Computed values

With DFT-HSE06, we obtain for wurtzite InP in P63mc (+1.5% [11-20]/[0001] shear strain) a lowest zone-centre optic mode frequency (negative when imaginary) of 55.93 cm⁻¹.
With r2SCAN+rVV10, we obtain for hexagonal Mg3Rh2Sc3 in P-62m an electronic DOS in a window of about ±0.2 eV centered on the Fermi energy of 0.596 states/eV per atom.